hexagonal MoP(11-20) surface, 8.1 Å film; MACE-MPA-0 (machine-learned potential); surface energy per unit area: 2.27 J m⁻²